DFT results

Crystal  Symmetry  System  Method  Remark  Conduction band minimum below the vacuum level [eV]  experimental value
arsenious sulfide  -  free-standing 2D crystal  PBEsol  -  3.45  -
tetragonal calcium dicarbide  I4/mmm  (001) slab, t_film = 6.3 Å  r2SCAN  -  3.61  -
trigonal SnGe₂Se₂Te  P3m1  (11-20) slab, t_film = 8.3 Å  optB88-vdW  -  4.25  -
rhombohedral GaAlO₃ (gallium aluminum oxide)  R-3  (11-20) slab, t_film = 4.9 Å  PBE  -  4.78  -
tetragonal bismuth(III) oxyiodide  -  free-standing 2D crystal, 3-layer  PBE+D3  -  4.72  -
orthorhombic SnGeSi₄  Imm2  (010) slab, H-terminated 8.1 Å slab  r2SCAN  -  3.55  -
1T-SnSSe  -  free-standing 2D crystal, 1 ML  r2SCAN+D3(BJ)  doubtful  5.05  -
In2NAs  P3m1  (11-20) surface, 7.7 Å film  PBEsol  -  4.56  -
rhombohedral CaPbS₂ (calcium lead sulfide)  R-3m  (11-20) slab, t_film = 8.1 Å  PBEsol  -  2.62  -
orthorhombic TiSnS₄ (titanium tin sulfide)  Imma  (110) slab, t_film = 5.0 Å  PBEsol  -  5.29  -
rhombohedral PbSiC₂  R3m  (11-20) slab, t_film = 6.8 Å  PBEsol  -  3.76  -
orthorhombic silicon(IV) oxide  Pna2₁  (010) slab, t_film = 14.1 Å  PBE  -  4.18  SiO2 (amorphous): electron affinity = 0.9 eV (300 K, approximate)
HfSnS4  P21  (100) surface, 6.2 Å film  RPBE  -  4.91  -
monoclinic InAl₃N₄ (indium aluminum nitride)  Cm  (010) slab, t_film = 8.0 Å  PBEsol  -  3.86  -
monoclinic SnPtS₂Se₂  C2/m  free-standing 2D crystal, 3-layer  r2SCAN+rVV10+SOC  -  4.99  -
arsenopyrite (iron arsenide sulfide)  -  (010) slab, t_film = 14.0 Å  PBEsol  doubtful  4.74  -